formula, space group, functional, isotropic shear modulus μ (Hill approximation) [GPa], Hill-averaged Young's modulus [GPa], C11 [GPa], C12 [GPa], C13 [GPa], C33 [GPa]
InGaY2N4, R3m, PET-MAD-S 1.6 (machine-learned potential), 39.68, 107.6, 195.8, 90.27, 75.68, 251.2